ωB97M-V//r²SCAN+rVV10 run on amorphous HfO2 with 6.7 OH per nm², tris(methylcyclopentadienyl)yttrium adsorbed on a full inhibitor layer of aniline (bound by aniline + OH* → C6H6N* + H2O; 4.2 per nm²), less one molecule per cell,, 1.19 nm² cell (remark: not checked against measurements; one patch of a glass that a learned potential made) finished: molecular adsorption energy (negative if bound) = -1.16 eV